First-principles data

Crystal; Space group; System; Functional; Result
Ge; Fd-3m; recoiling Ge atom, bonded to 4 Ge, 144-atom cell at 0 K, kicked about 3° off [110], 37° from pointing at a bonded neighbour, on a line that passes 0.2 Å from the Ge atom 4.0 Å ahead, one trajectory after a recoil of 32.6 eV; r2SCAN molecular dynamics; "primary knock-on atom (PKA) kinetic energy E_k at a simulation time of 666.6 fs 0.11 eV; primary knock-on atom (PKA) kinetic energy E_k at a simulation time of 1000.85 fs 0.02 eV; primary knock-on atom (PKA) kinetic energy E_k at a simulation time of 1495.85 fs 0.01 eV"
aluminium oxide (Al2O3); -; PKA on the Al sublattice, corundum-type, 6-fold O coordination, 190-atom cell, T = 0 K, single 39.1 eV recoil event, launched ~3° off one of its bond axes toward the bonded atom, 3° from the vector to a bonded neighbor and 115° from [0001], aimed to pass 0.1 Å from the O atom 1.9 Å ahead; r2SCAN molecular dynamics; "primary knock-on atom (PKA) kinetic energy E_k at a simulation time of 35.59 fs 1.01 eV; primary knock-on atom (PKA) kinetic energy E_k at a simulation time of 55.88 fs 1.09 eV; primary knock-on atom (PKA) kinetic energy E_k at a simulation time of 82.46 fs 0.09 eV; primary knock-on atom (PKA) kinetic energy E_k at a simulation time of 123.1 fs 0.02 eV; primary knock-on atom (PKA) kinetic energy E_k at a simulation time of 182.82 fs 0.04 eV"